Q: What does GGA-PBEsol give for Pt<sub>12</sub>Rh<sub>21</sub>Ta<sub>7</sub> [P-6m2, no. 187]?
A: The calculated density is 16.53 g/cm3, the energy above the convex hull of competing phases is 59 meV/atom and the electronic density of states at the Fermi level N(E<sub>F</sub>) is 0.76 per eV per atom.

Task: estimate the r2SCAN meta-GGA result for Cu<sub>7</sub>Se<sub>4</sub> [Cmm2, no. 35].
Answer: magnetic moment per atom 0.0 μB per atom

Q: What does r2SCAN+rVV10 give for Sn2SiS4 [I-42d]?
A: The calculated density is 3.47 g/cm3, the energy above the convex hull of competing phases is 114 meV/atom and the energy of cohesion is 3.95 eV/atom.
Experiment gives Sn2SiS4 (monoclinic, P21/c) a density of 3.869 g/cm³ (X-ray density).

Task: estimate the QSGW with the vertex result for GeNb2Te4 [P21/c].
Answer: E<sub>g</sub> (QSGW with vertex corrections) 0.18 eV and minimum vertical gap E<sub>g</sub>,dir at the vertex-corrected QSGW level 0.53 eV

Task: estimate the r2SCAN meta-GGA result for the Al<sub>2</sub>Ni<sub>6</sub>O<sub>9</sub>(2-1-12) surface [P-31m, no. 162].
Answer: IP 5.0 eV

Task: estimate the r2SCAN meta-GGA result for HfCaN<sub>2</sub> [R-3m, no. 166].
Answer: magnetic moment per atom 0.0 μB per atom

Q: What does HSE06 hybrid DFT give for TiCuS<sub>2</sub> [R3m, no. 160]?
A: The calculated E<sub>g</sub> is 0.3 eV.

Task: estimate the the study of doping limits (r2SCAN+rVV10, against HSE06's band edges) result for In<sub>2</sub>Ag<sub>2</sub>GeSe<sub>6</sub> [Cc, no. 9].
Answer: n-type dopability limit below the conduction-band minimum (CBM) -0.01 eV, p-type Fermi-level pinning energy above the valence-band maximum 0.34 eV and higher of the two doping limits, each measured into the gap from its band edge 0.34 eV

Q: What does r2SCAN meta-GGA give for Al<sub>4</sub>Si<sub>2</sub>C<sub>5</sub> [P1, no. 1]?
A: The magnetic moment per atom is 0.0 μB per atom.

Task: estimate the r2SCAN+U, scaled to measurement result for Zn<sub>4</sub>MgS<sub>5</sub> [Imm2, no. 44] (ion: Mn2+).
Answer: r²SCAN+U emission energy E<sub>em</sub> of Mn²⁺ 1.56 eV

Task: estimate the r2SCAN+rVV10 result for CuSr<sub>4</sub>NaSb<sub>2</sub>Te<sub>2</sub> [Pmmn, no. 59].
Answer: average volume per atom 32 Å^3/atom

Task: estimate the r2SCAN+rVV10 result for Hg3CdSn4(BO3)8 [R-3].
Answer: ΔH<sub>f</sub> -2.0 eV/atom

Task: estimate the r2SCAN+rVV10 result for the (111) surface of CsLaTe4 [P4/nbm].
Answer: surface energy per unit area 0.4 J m-2

Task: estimate the r2SCAN+rVV10 result for Sn<sub>5</sub>Cu<sub>5</sub>Sc<sub>4</sub>NaK<sub>2</sub> [P3m1, no. 156].
Answer: magnetic moment per atom 0.0 μB per atom

Task: estimate the an estimate of Ce³⁺'s light (r2SCAN+U ΔSCF and a learned potential's force constants) result for GaMgBaLiSiN<sub>4</sub> [I4<sub>1</sub>/a, no. 88].
Answer: estimated Ce³⁺ Stokes shift 0.22 eV and predicted full width at half maximum of each of the two Ce³⁺ emission sub-bands at room temperature 190 meV

Task: estimate the r2SCAN meta-GGA result for MnMgN<sub>2</sub> [I-42d, no. 122].
Answer: ΔH<sub>f</sub> -0.6 eV/atom

Q: What does r2SCAN+rVV10 give for In<sub>15</sub>FeP<sub>16</sub> [I-43m, no. 217]?
A: The calculated density is 4.71 g/cm3, the energy above the convex hull of competing phases is 49 meV/atom and the energy of cohesion is 3.48 eV/atom.

Task: estimate the r2SCAN meta-GGA result for Ba2Ru3O10 [C2/m].
Answer: ΔH<sub>f</sub> -1.7 eV/atom

Q: What does r2SCAN+rVV10 give for Ru<sub>8</sub>Bi<sub>2</sub>BaO<sub>24</sub> [R-3, no. 148]?
A: The K<sub>0</sub> is 87 GPa.

Task: estimate the r2SCAN0 result for Sc<sub>5</sub>Lu<sub>5</sub>CaSiO<sub>18</sub> [Cm, no. 8].
Answer: calculated direct band gap 5.95 eV, calculated density 6.42 g/cm3 and energy above the convex hull of competing phases 113 meV/atom

Task: estimate the r2SCAN meta-GGA result for the Ta<sub>3</sub>Sb(001) surface [P4/nmm, no. 129].
Answer: surface energy per unit area 0.1 J m-2

Q: What does DD-r2SCANH with spin-orbit coupling give for CsBeVO4 [F-43m]?
A: The calculated E<sub>g</sub> is 6.6 eV.

Q: What does r2SCAN+rVV10 give for the 6H-SiC(11-20) surface (against: water)?
A: The semilocal ionization energy is 6.18 eV and the electron affinity E<sub>ea</sub> calculated with a semilocal XC functional is 3.82 eV.
Measurements on SiC (6H, P63mc) find an electron affinity of 3.8 eV. Measurements on SiC (phase not stated) find an ionisation energy of 6.5 eV (approximate value).

Q: What does r2SCAN+rVV10 give for the Ga<sub>2</sub>Sr<sub>2</sub>Se<sub>5</sub>(110) surface [Pbca, no. 61]?
A: The surface energy per unit area is 0.6 J m-2.

Task: estimate the r2SCAN meta-GGA result for Sn<sub>2</sub>Zn<sub>2</sub>As<sub>3</sub>N [C2, no. 5].
Answer: minimum site-exchange energy of two unlike atoms 0.68 eV

Q: What does the study of doping limits (r2SCAN+rVV10, against HSE06's band edges) give for Sr4Ca3PbS8 [R-3m]?
A: The p-type Fermi-level pinning energy above the valence-band maximum is -0.57 eV and the n-type dopability limit below the conduction-band minimum (CBM) is 0.68 eV.

Task: estimate the r2SCAN meta-GGA result for SiO<sub>2</sub> [Pm-3m, no. 221].
Answer: calculated density 1.42 g/cm3, energy above the convex hull of competing phases 25 meV/atom and energy of cohesion 6.45 eV/atom
In the lab, SiO2 (hexagonal) shows a density of 2650 kg/m³ (298 K). In the lab, SiO2 (phase not stated) shows a cohesive energy of 433 kcal/mol.

Task: estimate the r2SCAN, harmonic result for marcasite-type RuAs<sub>2</sub>.
Answer: r2SCAN-calculated lowest optical vibrational frequency at Γ (minus sign for imaginary modes) 134 cm⁻¹, r2SCAN wavenumber of the highest optical mode at Γ excluding the non-analytical term 302 cm⁻¹, minimum r2SCAN phonon frequency at cell-doubling zone-boundary points (negative if imaginary) 83 cm⁻¹, wavenumber of the largest imaginary mode at the r²SCAN level (written as negative, 0 if absent) 0 cm⁻¹, upper limit of the r2SCAN phonon spectrum 311 cm⁻¹ and average phonon frequency ⟨ω⟩ calculated with r2SCAN 209 cm⁻¹

Task: estimate the r2SCAN meta-GGA result for ThY<sub>6</sub>Se<sub>8</sub> [Fm-3m, no. 225].
Answer: magnetic moment per atom 0.0 μB per atom

Q: What does r2SCAN meta-GGA give for the CaBaSiO<sub>4</sub>(001) surface [P2<sub>1</sub>2<sub>1</sub>2<sub>1</sub>, no. 19]?
A: The surface energy per unit area is 0.8 J m-2.

Task: estimate the r2SCAN+rVV10 result for In<sub>3</sub>Te<sub>2</sub>Se<sub>2</sub> [C2/m, no. 12].
Answer: magnetic moment per atom 0.0 μB per atom

Q: What does revTPSS give for CuSr<sub>3</sub>Ba<sub>3</sub>Sb<sub>2</sub> [P-62m, no. 189]?
A: The average volume per atom is 39 Å^3/atom.